Q: What does r2SCAN+rVV10 with HSE06 band edges give for the tetragonal K2MgH4(001)/perovskite CaSnO3(010) heterojunction?
A: The VBO (K2MgH4 relative to CaSnO3) is 0.167 eV and the CBO (K2MgH4 relative to CaSnO3) is 0.563 eV.